When orthorhombic Li5AgCu4 [No. 65] ([100] axis strained by -2.25%, remaining dimensions unchanged) is calculated with MACE-MPA-0 (machine-learned potential) (remark: without LO-TO splitting), the highest zone-center phonon frequency is 416 cm-1. We ran DFT-PBEsol on K2ScO6Cl [Fm-3m] (remark: without LO-TO splitting) and found that its highest zone-center phonon frequency is 706 cm-1. When MgYGaSn [Pmmm] is calculated with MACE-MPA-0 (machine-learned potential) (remark: without LO-TO splitting), the highest zone-center phonon frequency is 235 cm-1. When Ru3AlNi2 [P3m1] is calculated with DFT-r2SCAN (remark: without LO-TO splitting), the highest zone-center phonon frequency is 375 cm-1. When trigonal In2AlN2As [No. 156] is calculated with DFT-PBEsol (remark: without LO-TO splitting), the highest zone-center phonon frequency is 701 cm-1. When V2Co3Ni [Cmmm] is calculated with PET-OMat-S (machine-learned potential) (remark: without LO-TO splitting), the highest zone-center phonon frequency is 304 cm-1. We ran MACE-MPA-0 (machine-learned potential) on tetragonal FeCu2Ga4 [No. 139] (remark: without LO-TO splitting) and found that its highest zone-center phonon frequency is 243 cm-1. When cubic Li3Ga [No. 225] is calculated with DFT (LDA) (remark: without LO-TO splitting), the highest zone-center phonon frequency is 404 cm-1. We ran DFT-HSE06 on L10 InMg (remark: without LO-TO splitting) and found that its highest zone-center phonon frequency is 197 cm-1. When tetragonal WRh4 [No. 87] is calculated with DFT-PBEsol (remark: without LO-TO splitting), the highest zone-center phonon frequency is 228 cm-1. When tetragonal Rb5NaO2Te [No. 123] is calculated with DFT-r2SCAN (remark: without LO-TO splitting), the highest zone-center phonon frequency is 426 cm-1. When rhombohedral YAlSe3 [No. 160] (in the BiAlSe3 lattice) is calculated with r²SCAN+D3(BJ) (remark: without LO-TO splitting), the highest zone-center phonon frequency is 329 cm-1.